Computed values

Zr-Pt-Zn-Ga compound Zr3Pt3ZnGa2 (space group Amm2)
functional: PBEsol
remark: doubtful: the cell and its end members may not have kept one structure
formation energy referenced to the P-62m phases of ZrPtGa and ZrPtZn: -4.835 meV per atom

Sr3Pt4Zn4 (space group I-42m), neutral Zn vacancy, 33-atom cell
functional: HSE06
density of states N(E) averaged over approximately E_F ± 0.4 eV: 0.311 states/eV per atom

CrO5P (space group P4/n), two-dimensional crystal, 2-layer slab
functional: r2SCAN+rVV10
cleavage energy E_cl: 0.45 J m-2

Hf-Cr-Al compound HfCr2Al5 (space group C2/m), neutral Hf-on-Al antisite defect (next to 8 Al and 4 Hf), 32-atom supercell
functional: r²SCAN
density of states N(E) averaged over approximately E_F ± 0.4 eV: 0.640 states/eV per atom

Ge2MgO5 (space group C2/c)
functional: PBEsol
V/N: 11.3 Å³/atom

Sc-Ni-Ga compound Sc3Ni2Ga (space group P4/mmm), (110) slab, d_slab = 6.7 Å
functional: r²SCAN
workfunction: 3.71 eV

LiMnBO3 (space group P-6), Pb substituting for Li, 1 in 6
functional: r2SCAN+rVV10
remark: not the ground state
ΔE_sub: 5.37 eV

yttrium silicide (YSi3) (space group I4/mmm), vanadium atom occupying an Y lattice site (site 2 of 2), substituted fraction x = 1/8
functional: LDA
remark: doubtful
ΔE_sub: 3.03 eV

lead iron niobium oxide (Pb2FeNbO6) (space group Fm-3m)
functional: HSE06
net spin moment: 0.50 Bohr magnetons per atom

Ca-La-Pd-Cu compound CaLaPdCu (space group Pm)
functional: r²SCAN
Debye temperature from elastic wave velocities: 208.1 K

plutonium germanide (PuGe3) (space group Pm-3m), (111) slab, d_slab = 4.8 Å
functional: r²SCAN
remark: not the ground state
workfunction: 3.35 eV

Ca-Pd-Sn compound Ca3Pd4Sn2 (space group C2/m), (010) slab, d_slab = 6.8 Å
functional: r²SCAN
mean nearest-neighbour distance: 2.748 Å
film thickness t from the outermost nuclear positions: 4.528 Å
minimum distance between any two atoms: 2.617 Å

potassium vanadium oxide (K3VO8) (space group I-42m), W atom occupying a vanadium lattice site, substituted fraction x = 1/4
functional: HSE06
remark: doubtful
calculated maximum bandgap in the neighbourhood of the Fermi energy: 1.265 eV

Y-Zn-Ga compound Y3Zn2Ga (space group P4/mmm)
functional: WC
remark: doubtful: it includes the strain energy of another functional's geometry
formation energy from the elements: -0.43 eV atom⁻¹

Hf2ZnAl3 (space group R-3m)
functional: r²SCAN
a: 5.252 Å
c: 12.60 Å
density ρ: 8.331 g/cc
mean nearest-neighbour distance: 2.739 Å
average distance from Hf to its 16 nearest neighbors: 3.092 Å

zirconium tungsten molybdenum nitride (ZrWMoN2) (space group Cc), (010) slab, d_slab = 7.8 Å
functional: TM
remark: doubtful: it includes the strain energy of another functional's geometry
surface energy: 2.77 J m-2

hafnium titanium sulfide (Hf2TiS6), neutral vacancy on the S sublattice in a sheet, 36-atom supercell
functional: r2SCAN+D3(BJ)
electron affinity: 5.38 eV

niobium selenide (Nb2Se3) (space group P3m1), two-dimensional crystal, 1 ML
functional: r2SCAN+D3(BJ)
cleavage energy E_cl: 0.50 J m-2

RuAl12 (space group Im-3), (001) surface, 11.2 Å film
functional: HSE06
remark: doubtful: it includes the strain energy of another functional's geometry
surface energy: 1.20 J m-2

Sc2Se3 (space group R-3m), sheet, 3 layers
functional: sX-LDA
calculated min. direct gap: 2.634 eV
experimental value: bulk Sc2Se3 (Fddd): band gap 2.13 eV

KGeVCl6 (space group P312), (11-20) surface, 6.5 Å film
functional: r²SCAN
valence band maximum below the vacuum level: 6.16 eV

indium aluminum nitride (InAl2N3) (space group Imm2), (010) slab, d_slab = 14.6 Å
functional: optB86b-vdW
valence band maximum below the vacuum level: 5.85 eV

Rb2NaLaF6 (space group I4/m), (100) surface, 9.5 Å film
functional: HSE06
calculated min. direct gap: 6.436 eV

Al5As5GaSb (space group P3m1), neutral As-on-Al antisite defect (site 1 of 5), 48-atom host supercell, chemical potentials taken from the elemental phases
functional: HSE06
remark: doubtful: it includes the strain energy of another functional's geometry
defect formation enthalpy ΔH_f: 2.62 eV

Zr-Ni-Au-Al compound Zr2NiAu3Al2 (space group P3m1), neutral Al-on-Ni antisite defect, 32-atom host supercell, chemical potentials taken from the elemental phases
functional: LDA
remark: doubtful: it includes the strain energy of another functional's geometry
defect formation enthalpy ΔH_f: 0.63 eV

9R-BaO3Si
functional: SevenNet-0 (machine-learned potential)
C44: 56.02 GPa
Voigt-Reuss-Hill Poisson ratio ν_VRH: 0.264
longitudinal sound speed in the polycrystalline material: 6.109 km/s
S-wave velocity of the polycrystalline material: 3.460 km/s
Debye temperature from elastic wave velocities: 496.8 K

chromium arsenide (CrAs2) (space group Cmc2_1), (110) slab, d_slab = 8.8 Å
functional: rMS-RPBEl
remark: doubtful: it includes the strain energy of another functional's geometry
surface energy: 0.92 J m-2

scandium gallium aluminum nitride (ScGa5Al2N8) (space group Cm)
functional: HSE06
calculated maximum bandgap in the neighbourhood of the Fermi energy: 3.699 eV
calculated gap between the highest occupied and lowest unoccupied levels: 3.699 eV

Hf-Zr-Zn compound HfZrZn4 (space group Immm), (100) slab, d_slab = 6.4 Å
functional: HISS
workfunction: 4.51 eV

Hf2SnS5Se (space group Cm)
functional: HISS
calculated min. direct gap: 2.249 eV

Ti-Cu compound Ti5Cu3 (space group Im-3m)
functional: EAM (force field)
VRH shear modulus G: 28.72 GPa
VRH Young's modulus: 79.05 GPa
C11: 111.7 GPa
C12: 103.9 GPa
C44: 78.02 GPa
frequency of the highest optical mode at Γ in the computed cell: 341.1 1/cm

KIBr6 (space group C2/m), Cs substituting for K, 1 in 4
functional: r²SCAN
remark: doubtful: it includes the strain energy of another functional's geometry
ΔE_sub: -0.30 eV